DFT results

Compound; Case; Method; Remark; Result
bare TiN(100); "reaction AlH3(NMe3) → AlH3* + NMe3* (AlH3(NMe3) = trihydrido(trimethylamine)aluminium) at a full inhibitor layer of aniline (bound by aniline → C6H6N* + ½ H2; 4.5 per nm²), 1.78 nm² cell"; r2SCAN+rVV10; "not checked against measurements; a higher saddle may lie on the way; from a constrained structure, not a true saddle; the inhibitors move aside, over an unknown barrier"; "transition-state energy relative to the separated reactants 2.01 eV; ΔE_TS, inhibited minus uninhibited surface, each at its best site 3.50 eV"
bare NiSi(010), in the setting Pnma, whose b is the shortest axis; "tricarbonyl(trimethylenemethane)ruthenium adsorbed on a full inhibitor layer of butanethiol (bound by BuSH → C4H9S* + H*; 4.4 per nm²), less one molecule per cell,, 1.13 nm² cell, gas at 10 Pa"; transition-state theory on rev-vdW-DF2//r2SCAN+rVV10; "not checked against measurements; a better pose may have been missed; the reference layer relaxed to a lower form; the slab has a lower form; with estimated vibrations"; log10 of the equilibrium fractional coverage by the intact molecule at 250 °C, ignoring reactions -12.6
amorphous SiO2 with 4.1×10¹⁴ OH/cm²; "reaction O-[C3H9Si]* + SiH2I2 → O-SiH2I* + [C3H9Si]I at a full inhibitor layer of (dimethylamino)trimethylsilane (bound by SiMe3(NMe2) + H* → SiC3H9* + C2H7N; 2.8 per nm²), lateral cell area 1.45 nm², under 10 Pa of gas"; transition-state theory on r2SCAN+rVV10; "not checked against measurements; one patch of a glass that a learned potential made; the slab has a lower form; with estimated vibrations"; "log10 of the first-order pre-exponential factor for reaction of the adsorbed species in s⁻¹ at 400 °C 12.0; log10 of the first-order rate constant for reaction of the adsorbed species, in s⁻¹, at 400 °C -5.1"
aminated monoclinic HfO2(001), with 3.8 bridging NH2 and 3.8 bridging OH per nm²; reaction Mo(CO)6 → Mo(CO)5* + CO, 1.06 nm² cell, gas at 10 Pa; transition-state theory on rev-vdW-DF2//r2SCAN+rVV10; "this method missed its lab check on sticking probabilities; the slab has a lower form"; "Arrhenius activation energy referenced to the adsorbed state at 250 °C 1.34 eV; log10 of the first-order rate constant for reaction of the adsorbed species, in s⁻¹, at 250 °C 0.1; base-10 logarithm of the reverse rate coefficient in s⁻¹ at 250 °C 8.5; log10 of the reactive uptake coefficient at 250 °C -13.8"
clean ruthenium (0001) surface; "tris(acetylacetonato)ruthenium adsorbed on a full inhibitor layer of aniline (bound by aniline → C6H6N* + ½ H2; 1.9 per nm²), less one molecule per cell,, lateral cell area 1.57 nm², under 10 Pa of gas"; transition-state theory on r2SCAN+rVV10; "not checked against measurements; with estimated vibrations"; log10 of the equilibrium fractional coverage by the intact molecule at 250 °C, ignoring reactions 0.0
a-Si3N4 with 4.3 NH2/nm² and 4.3 NH/nm²; reaction NH2* + ethanedithiol → C2H5S2* + NH3 (ethanedithiol = 1,2-ethanedithiol), lateral cell area 1.16 nm², under 10 Pa of gas; transition-state theory on ωB97M-V//r2SCAN+rVV10; "not checked against measurements; its edge-sharing tetrahedra may be unusually reactive; one patch of a glass that a learned potential made; the slab has a lower form"; "−k_B d ln k_des/d(1/T) of the gaseous product at 250 °C 0.41 eV; log10 of the first-order rate constant for desorption of the gaseous product in s⁻¹ at 250 °C 10.8"
clean (110)-oriented NiAl surface; reaction HfCp(NMe2)3 → Hf(NMe2)3* + C5H5* (HfCp(NMe2)3 = (cyclopentadienyl)tris(dimethylamido)hafnium), lateral cell area 0.92 nm², under 10 Pa of gas; transition-state theory on optB88-vdW//r2SCAN+rVV10; "r2SCAN+rVV10 missed its lab check on sticking probabilities; a lower path may exist; crowded by its periodic images; with estimated vibrations"; log10 of the first-order rate constant for reaction of the adsorbed species, in s⁻¹, at 250 °C -5.6
0.50 ML O/Mo(110) in the (2×1) phase (3-fold hollow sites); reaction MoO2Cl2 → MoO2Cl* + Cl*, surface cell area 1.12 nm²; r2SCAN+rVV10; "this method missed its lab check on barriers; a lower path may exist; its electronic state is in doubt; other bonds change too; the path was followed in a higher electronic state"; transition-state energy relative to the separated reactants -2.30 eV
clean copper (111) surface; "reaction [C2H3O2]* + CoCp(CO)2 → [C2H3O2]Co(C5H5)(CO)* + CO (CoCp(CO)2 = dicarbonyl(cyclopentadienyl)cobalt) at a full inhibitor layer of acetic acid (bound by AcOH → C2H3O2* + ½ H2; 6.7 per nm²), less one molecule per cell,, lateral cell area 1.48 nm², under 10 Pa of gas"; transition-state theory on rev-vdW-DF2//r2SCAN+rVV10; "not checked against measurements; its electronic state is in doubt; with estimated vibrations"; "log10(r_net / s⁻¹) per site at 150 °C, competing reactions neglected -17.5; log10(r_net / s⁻¹) per site at 250 °C, competing reactions neglected -14.3; log10(r_net / s⁻¹) per site at 350 °C, competing reactions neglected -12.1"
bare W(110); "reaction AlMe2(OiPr) → AlMe(OiPr)* + Me* (AlMe2(OiPr) = isopropoxodimethylaluminium) at a full inhibitor layer of butanethiol (bound by BuSH → C4H9S* + ½ H2; 6.1 per nm²), 1.48 nm² cell, gas at 10 Pa"; transition-state theory on optB88-vdW//r2SCAN+rVV10; "not checked against measurements; a higher saddle may lie on the way; from a constrained structure, not a true saddle; the inhibitors move aside, over an unknown barrier; with estimated vibrations"; log10 of the first-order rate constant for reaction of the adsorbed species, in s⁻¹, at 250 °C -24.6
bare W-terminated WC(0001); reaction Ru(tmm)(CO)3 → Ru(tmm)(CO)2* + CO* (Ru(tmm)(CO)3 = tricarbonyl(trimethylenemethane)ruthenium), surface cell area 0.88 nm²; r2SCAN+rVV10; "this method missed its lab check on barriers; a lower path may exist"; transition-state energy relative to the separated reactants -5.92 eV
Si(100)-(2×1), with one Cl on each dimer atom; Si3H8 adsorbed, 1.18 nm² cell; r2SCAN+rVV10; -; shortest distance from the molecule's Si to the surface's Cl 3.75 Å
amorphous Al2O3 with 7.2 OH per nm², carrying the product of O-H* + CoCp2 → O-Co(C5H5)* + CpH; H2 adsorbed, 1.11 nm² cell; optB88-vdW//r2SCAN+rVV10; "not checked against measurements; includes a rearrangement of the surface; its electronic state is in doubt; one patch of a glass that a learned potential made; the precursor's own reaction is doubtful; the slab has a lower form"; energy of molecular adsorption, with negative values meaning bound -0.11 eV
model native oxide of Mo: a-MoO3, 4.1 OH nm⁻²; "H2O adsorbed on a full inhibitor layer of bis(dimethylamino)dimethylsilane (bound by SiMe2(NMe2)2 + H* → SiC4H12N* + C2H7N; 2.0 per nm²), surface cell area 1.46 nm²"; HSE06-D3(BJ)//r2SCAN+rVV10; "r2SCAN+rVV10 missed its lab check on layers' densities and losses; one patch of a glass that a learned potential made"; energy of molecular adsorption, with negative values meaning bound -0.81 eV
bare Co(0001); "reaction Ru(tmm)(CO)3 → C7H5O3Ru* + H* (by C-H scission; Ru(tmm)(CO)3 = tricarbonyl(trimethylenemethane)ruthenium) at a full inhibitor layer of butanal (bound by butanal → C4H7O* + ½ H2; 6.1 per nm²), less one molecule per cell,, 1.47 nm² cell"; rev-vdW-DF2//r2SCAN+rVV10; "not checked against measurements; an unconfirmed saddle; the inhibitors move aside, over an unknown barrier; the reference layer relaxed to a lower form; the top may be a constrained point on the way into the layer"; "transition-state energy relative to the separated reactants 1.79 eV; activation barrier relative to the adsorbed state 2.12 eV; ΔE_TS, inhibited minus uninhibited surface, each at its best site 3.98 eV"
clean rhodium (111) surface; "tricarbonyl(trimethylenemethane)ruthenium adsorbed on a full inhibitor layer of aniline (bound by aniline → C6H6N* + ½ H2; 3.0 per nm²), less one molecule per cell,, surface cell area 0.99 nm²"; optB88-vdW//r2SCAN+rVV10; "not checked against measurements; its electronic state is in doubt; r2SCAN+rVV10's magnetism here may be an artefact"; energy of molecular adsorption, with negative values meaning bound -0.86 eV